With HISS, we obtain for amorphous indium gallium oxide (In:Ga = 1:2 in atomic ratio) with interstitial fluorine (mean across sites, EF at CBM, reservoir ½F₂) (remark: a learned potential made the glass; not checked against measurements) an energy required to form the defect in charge state -1 of -3.83 eV.
With optB88-vdW//rev-vdW-DF2, we obtain for the CCHCHC/Ru(101̄1) adsorption system (remark: the same calculation in rev-vdW-DF2 missed its lab check) a formation energy ΔEf with respect to gaseous CH₄ and H₂ of 3.04 eV.
Calculations on the C₂H₅/Pt(111) adsorption system with RPBE//rev-vdW-DF2 (remark: the same calculation in rev-vdW-DF2 missed its lab check) yield a formation energy ΔEf with respect to gaseous CH₄ and H₂ of 1.46 eV.
With DFT-r2SCAN, we obtain for one F atom replacing one O atom in a-InGaZnO₄ cooled at a rate of 3 K ps⁻¹ (parent site O, CN = 4: Zn 1.97 Å, In 2.10 Å, In 2.27 Å, In 2.45 Å, Fermi level: CBM, references: ½F₂, ½O₂) (remark: a learned potential made the glass; not checked against measurements; one site in one model) an energy required to form the defect in charge state +1 of -1.55 eV.
With HISS, we obtain for an O vacancy that has trapped two H in amorphous In–Ga oxide of composition In:Ga = 1:5 (averaged across sites, EF at the CBM, relative to half the O₂ and half the H₂ energies) (remark: a learned potential made the glass; not checked against measurements) an energy required to form the defect in charge state +2 of 5.04 eV and an energy required to form the defect in charge state 0 of 4.34 eV.
With HISS, we obtain for one N atom replacing one O atom in amorphous In-Ga-Zn oxide (In:Ga:Zn atomic ratio 3:1:1) (O site originally coordinated by two Zn (1.91, 1.94 Å) and one In (2.10 Å), Fermi level at the CBM, referenced to ½N₂ and ½O₂) (remark: a learned potential made the glass; not checked against measurements, and a related check on crystals missed; one site in one model; may include the glass's own relaxation; includes a lasting rearrangement of the glass) an energy required to form the defect in charge state +1 of 6.26 eV.
Calculations on Ni/Si-terminated NiSi(111) with adsorbed SiClCH₃ with rev-vdW-DF2 (remark: this method missed its lab check) yield a formation energy (gas-phase reference states: CH₄, SiH₄, HCl, H₂) of -1.59 eV.
Calculations on one F atom replacing one O atom in amorphous In-Ga-Zn oxide (In:Ga:Zn atomic ratio 2:3:1) (where the host O had bonds of 1.83 Å to Ga and 2.01 and 2.33 Å to In, Fermi level at the bottom of the conduction band, with respect to 1/2 F₂ and 1/2 O₂) with DFT-r2SCAN (remark: a learned potential made the glass; not checked against measurements; one site in one model) yield an energy required to form the defect in charge state +1 of -0.82 eV.
Calculations on MoO on Si-precovered Mo(321) (16.2 Si/nm²) (supercell area of 1.11 nm²) with RPBE//rev-vdW-DF2 (remark: the same calculation in rev-vdW-DF2 missed its lab check on clean surfaces) yield a reaction energy of formation from solid molybdenum, gaseous H₂O and gaseous H₂ of -0.65 eV and an adsorption energy difference from the bare surface (positive if weaker) of 0.50 eV.
Calculations on Mo(CH3C(CH2)(CH3)N) adsorbed on Si-terminated tetragonal MoSi2(112) with optB88-vdW//rev-vdW-DF2 (remark: the same calculation in rev-vdW-DF2 missed its lab check) yield an E_f (vs. Mo(s), CH₄(g), NH₃(g), H₂(g)) of 2.46 eV.
Calculations on Cp adsorbed on Rh(111) precovered with 4.0 CO per nm² (supercell area of 1.01 nm²) with r2SCAN+rVV10//rev-vdW-DF2 (remark: the same calculation in rev-vdW-DF2 missed its lab check on clean surfaces; the slab's lower magnetic state isn't used) yield a formation energy ΔEf with respect to gaseous CH₄ and H₂ of 3.71 eV and an adsorption energy difference from the bare surface (positive if weaker) of -0.30 eV.
Calculations on interstitial H near the interface of Al2O3 on As-terminated In0.5Ga0.5As(001) (5.0 Å into the amorphous Al2O3 from interface 1, the upper As-terminated (001) face of In0.5Ga0.5As against Al2O3, bonded to 1 O at charge +1, bonded to 2 Al at charge -1, Fermi level at the VBM of In0.5Ga0.5As, against H2 molecules) with HISS (remark: one site in one model; not checked against measurements) yield a formation energy of the +1 charge state of 0.50 eV.
Calculations on Ta(CH₃)Cl/ε-TaN(101̄1) (N-terminated surface) with r2SCAN+rVV10//rev-vdW-DF2 (remark: the same calculation in rev-vdW-DF2 missed its lab check) yield an E_f (vs. Ta(s), CH₄(g), HCl(g), H₂(g)) of -1.91 eV.
Calculations on O-vacancy defect near the interface of an amorphous Al₂O₃ film on amorphous InGa₃Zn₂O₈ (at a depth of 1.1 Å in amorphous InGa₃Zn₂O₈ from interface 1, with 2 Ga and 1 In nearest neighbors, EF = E_VBM of a-InGa₃Zn₂O₈, relative to molecular O₂) with DFT-HSE06 (remark: one site in one model; not checked against measurements) yield a formation energy of the 0 charge state of 4.10 eV.
With rev-vdW-DF2, we obtain for the CH₃C(C)(CH₂)NH₂/Co(0001) adsorption system (remark: this method missed its lab check) a formation energy taking CH₄(g), NH₃(g) and H₂(g) as reference states of 3.52 eV.
Calculations on an interstitial N2 molecule in amorphous In-Ga-Zn oxide (In:Ga:Zn = 3:2:1) (at a site beside a void where it rests at charge 0 as an N2 molecule, with N bonded to no metal, and N bonded to In at 2.49 Å, Fermi level at the conduction band minimum, against N2 gas) with DFT-r2SCAN (remark: a learned potential made the glass; not checked against measurements; without dispersion; one site in one model) yield an energy required to form the defect in charge state 0 of 1.50 eV.